DFT results

bare W(110), surface W atom (bonded to 10 W, and to C of the adsorbate; 0.1 Å above the adsorbate-free surface's top heavy atom; one of 2 alike) beside the adsorbed product of the step Ni(CO)4 → Ni(CO)3* + CO*, coverage 0.88 per nm² by RPBE ΔSCF on r2SCAN+rVV10 geometries (remark: its lab check passed, but had no case like this; the product may have lower forms) -> W 4f7/2 BE (vs. EF, one-point calibration to experiment) 31.29 eV, binding energy offset of the tungsten 4f7/2 photoemission peak from the substrate's own peak -0.10 eV